Simulation summary

r2SCAN+rVV10 gives the reaction H2(g) + F* → H* + HF(g) (exchange with a surface group; the two bonds swap partners) at a surface Si atom on fluorine-passivated silicon (001) surface with 2×1 periodicity (in-plane supercell area 2.36 nm²) a r(H-Si), bond formed, in the product geometry of 1.49 Å.